First-principles data

## Cu1 Ni1 (10-10) in P63/mmc, no. 194, slab thickness = 4.3 Å
PBEsol results
vacuum work function: 5.07 eV

## CoNiGe, (10-10) film, about 11 Å thick (on the ordered crystal's own axes), with Pt for the outermost Co
BEEF-vdW results
vacuum work function: 5.26 eV

## La1 Mg2 Zn2 (100) in I4/mmm, no. 139, slab thickness = 8.6 Å
r²SCAN+SOC results
vacuum work function: 3.32 eV

## Cu4 P2 Sc1 (11-20) in R-3m, no. 166, slab thickness = 5.9 Å
HSEsol results
vacuum work function: 4.58 eV

## Ag2 Al3 Cu7 (010) in Imm2, no. 44, slab thickness = 11.1 Å
HSE06 results
vacuum work function: 4.37 eV

## Ag9 Cu1 (101) in P4/m, no. 83, slab thickness = 13.5 Å
HSE12 results
vacuum work function: 3.97 eV

## Ir4Ni in I4/m, (100) surface, 8.9 Å film
PBEsol results
vacuum work function: 5.10 eV

## Zr3W3N4 in C2, (100) surface, 7.8 Å film
r²SCAN+SOC results
vacuum work function: 3.47 eV

## B4 Ca1 Nb1, (11-20) thin film, approx. thickness 8 Å, Ba instead of the outermost Ca
HISS results
vacuum work function: 2.65 eV

## Mg2Ru2P in P4/mbm, (100) surface, 6.0 Å film
PBEsol results
vacuum work function: 3.73 eV

## Co4 Ni2 Ru1 (100) in I4mm, no. 107, slab thickness = 3.8 Å
PBEsol results
vacuum work function: 4.54 eV

## Rh1 Ta8 (100) in I4/mmm, no. 139, slab thickness = 9.7 Å
HSE06 results
vacuum work function: 3.86 eV

## Fe3Al in P63/mmc, (0001) surface, 10.3 Å film
PBEsol results
vacuum work function: 4.95 eV

## Mn2 S6 Ta1, sulfur-site arsenic (next to 2 Mn and 1 Ta) in a sheet, 1/18 substitution
AM05 results
remark: doubtful: the result may have an error that comes from the set-up or the analysis
vacuum work function: 5.49 eV

## Cd4SnSe5 in I4/mmm, (001) surface, 14.2 Å film
PBEsol results
vacuum work function: 4.43 eV

## Ag3 Au1 (010) in C2/m, no. 12, slab thickness = 5.7 Å
r2SCAN results
vacuum work function: 4.23 eV

## Ba1 In2 Rh1 (001) in Cmcm, no. 63, slab thickness = 16.0 Å
PBEsol results
vacuum work function: 3.72 eV

## Au2 Cu1 Ni1 Sn2 (100) in Immm, no. 71, slab thickness = 7.9 Å
rMGGAC results
vacuum work function: 4.60 eV

## Co2 Cu1 Sn4 (10-11) in R-3m, no. 166, slab thickness = 3.5 Å
r2SCAN results
vacuum work function: 4.35 eV

## Cu1 Ga1 Ni1 Rh1 (110) in F-43m, no. 216, slab thickness = 4.1 Å
HSE06 results
remark: doubtful
vacuum work function: 4.79 eV

## Ag2 Pd5 (110) in C2/c, no. 15, slab thickness = 9.0 Å
r²SCAN+rVV10 results
vacuum work function: 4.74 eV

## Ca3 In3 Pd1 Sn2 (10-10) in P-62m, no. 189, slab thickness = 6.5 Å
PBEsol results
vacuum work function: 3.71 eV

## Ir1 Ta1 (001) in Pmma, no. 51, slab thickness = 14.4 Å
r2SCAN results
vacuum work function: 4.51 eV

## In1 Zr5 (100) in Cmmm, no. 65, slab thickness = 8.8 Å
N12 results
vacuum work function: 3.57 eV